HSE gives S incorporated on the N sublattice (S_N) (site 1 of 6) in Sn2GeSi3N8 (Cm, monoclinic) (sublattice concentration 1/16) a theoretical largest E_g near the Fermi energy of 1.034 eV and a theoretical E_LUMO − E_HOMO of 0.000 eV.